Simulation summary

a (010)-oriented ordered In0.6Al0.4P0.6As0.4 surface in Cm (8.2 Å thick layer) was studied in PBEsol, where its computed VBM–CBM gap equals 1.2 eV.

a (100)-oriented intermetallic RuPb2 surface in P4_2/mnm (16.8 Å thick layer) was studied in r2SCAN+SOC, where its computed VBM–CBM gap equals 0.0 eV.

The (100) surface of rutile GeO2 in P42/mnm (6.7 Å film) was studied in HSE06, where its computed VBM–CBM gap equals 3.7 eV. In the lab, bulk GeO2 (rutile, P42/mnm) shows a band gap of 4.68 eV.

Y3ScGaInN6 in Cm was studied in PBE, where its computed VBM–CBM gap equals 0.9 eV.